First-principles data

We ran HSE06 on Pb on Zr's site in monoclinic ZrO2 (P21/c) (charge -1, spin 1/2, about C1 symmetry, nucleus: Zr with 7 O at 2.00 to 2.28 Å, 3.95 Å from the atom with the most spin) (remark: this charge is never the stable one; the isotropic part is numerically unsure by about 3 MHz; the isotropic part lacks core polarization) and found that its smallest-magnitude principal value of the ⁹¹Zr hyperfine tensor is -2.55 MHz, its A(⁹¹Zr) principal value (middle in magnitude) is -3.11 MHz and its zirconium-91 principal hyperfine coupling (largest in magnitude) is -6.07 MHz.